First-principles data

compound & symmetry & functional & result \\
\hline
RbKTl2Te2 & P-3m1 & r2SCAN+rVV10 shifted to the HSE06 gap & calculated onset above band gap 0.40 eV; onset of direct absorption at 10 per μm 2.47 eV; direct absorption at 589 nm 1.8 per μm; efficiency of an ideal solar cell 0.5 μm thick by direct absorption 15.9 % \\
Tl3Ag2PaSe6 & C2/m, no. 12 & r2SCAN+rVV10 & mean Bader basin volume (Tl) 28.7 Å³; mean Bader basin volume (Ag) 18.9 Å³; mean Bader basin volume (Pa) 20.2 Å³; mean Bader basin volume (Se) 29.0 Å³ \\
Cs3RbAu4 & Pmmm & r²SCAN & mean electron effective mass 0.29 m_e \\
CaAu6Al & P4/mmm, no. 123 & r²SCAN & states at the Fermi level 0.40 per eV per atom \\
HfAuGa & P-6m2, no. 187 & r²SCAN & electrons per atom (filled shells, Ga 4p) 2.6; band centre from the Fermi level (filled shells, Ga 4p) -3.60 eV \\
NaLi2CuS2 & Ibam, no. 72 & r²SCAN & nearest neighbours (Cu–S) 2.17 Å; nearest neighbours (Li–S) 2.41 Å; nearest neighbours (Na–S) 2.73 Å \\
CaRh4Sb12 & Im-3, no. 204 & r²SCAN & permittivity at 633 nm (ε1) 18; permittivity at 633 nm (ε2) 28 \\
Nb2CrIr9 & P4/mmm, no. 123 & r²SCAN & mean Bader basin volume (Nb) 10.9 Å³; mean Bader basin volume (Cr) 9.0 Å³; mean Bader basin volume (Ir) 15.9 Å³ \\
CrMn2Fe4 & P1 & r²SCAN & formation energy 0.09 eV/atom \\
Y4Ir3Ge & Pmm2, no. 25 & r²SCAN & calculated band gap 0.00 eV \\
double perovskite Ca2InOsO6 & - & r²SCAN & bulk modulus 166 GPa \\
Ba3SnTa2O9 & P-3m1 & HSE06 & calculated band gap 2.61 eV \\